| crystal | space group | system | method | electron affinity [eV] | experiment |
|---|---|---|---|---|---|
| stishovite (SiO2) | P42/mnm | (100) surface, 6.3 Å film | vdW-DF-cx | 4.13 | SiO2 (amorphous): electron affinity 0.9 eV (298 K) |